Li6C3Cl2 [Pbca]; Boltzmann equation in r2SCAN; wave-like tunneling fraction of the lattice thermal conductivity at 300 K from the Boltzmann transport equation with r2SCAN: 35.79 %; r2SCAN Boltzmann-transport lattice thermal conductivity anisotropy (highest/lowest direction) at 300 K: 1.20; lattice thermal conductivity along the least conductive direction at 300 K (BTE, r2SCAN): 1.59 W/mK; mean phonon Γ/ω at 300 K (r2SCAN BTE): 5.58 %; isotropic average of the lattice thermal conductivity at 300 K at the r2SCAN level: 1.8 W/mK
W2Gd2O9 [P21/c]; Boltzmann equation in r2SCAN; wave-like tunneling fraction of the lattice thermal conductivity at 300 K from the Boltzmann transport equation with r2SCAN: 21.27 %; mean fractional phonon linewidth ⟨Γ/ω⟩ at T = 300 K from r²SCAN: 2.5 %
gadolinium aluminate perovskite [Pnma]; Boltzmann equation in r2SCAN; wave-like tunneling fraction of the lattice thermal conductivity at 300 K from the Boltzmann transport equation with r2SCAN: 6.55 %; mean fractional phonon linewidth ⟨Γ/ω⟩ at T = 300 K from r²SCAN: 1.8 %
monoclinic arsenic selenide; Boltzmann equation in r2SCAN+rVV10; wave-like tunneling fraction of the lattice thermal conductivity at 300 K from the Boltzmann transport equation with r2SCAN: 4.00 %; r2SCAN Boltzmann-transport lattice thermal conductivity anisotropy (highest/lowest direction) at 300 K: 4.79; lattice thermal conductivity along the least conductive direction at 300 K (BTE, r2SCAN): 0.69 W/mK; mean phonon Γ/ω at 300 K (r2SCAN BTE): 1.20 %; average lattice thermal conductivity at 300 K (r2SCAN+rVV10): 1.9 W/mK; vs measured: As2Se3 (amorphous): thermal conductivity 0.205 W/(m K)